BaNbO3(110) [Pm-3m]/HfB12(110) [Fm-3m] interface by r2SCAN+rVV10 → work of separation W_sep 2.71 J/m^2, shortest interatomic distance across the interface 1.41 Å, interfacial contact potential -2.50 eV
NdSe(100) [Fm-3m]/AlSb(110) [F-43m] interface by r2SCAN+rVV10 (remark: this method failed a lab check: work of separation) → work of separation W_sep 1.02 J/m^2